formula & symmetry & theory & result & measured \\
\hline
magnetite (Fe$_{3}$O$_{4}$) & Fd$\bar{3}$m & AM05 & incompressibility 178 GPa & bulk modulus 182 GPa \\
zinc-blende InSb & - & PET-OMat, harmonic, on a structure that the potential relaxed and DFT didn't & zone-centre transverse optical phonon frequency 161 cm⁻¹ & zone-centre TO phonon 179.8 cm⁻¹ (Raman) \\
Hg$_{3}$Tl$_{2}$Te$_{4}$ & C2/c & r2SCAN+rVV10 & cohesive energy 2.12 eV per atom & - \\
α-CsCl & Pm$\bar{3}$m & r2SCAN+D3 & elastic tensor component C$_{33}$ 38.8 GPa; elastic tensor component C$_{44}$ 10.6 GPa; elastic tensor component C$_{66}$ 10.6 GPa & C44 8.04 GPa (CsCl type, single crystal, 298 K, adiabatic) \\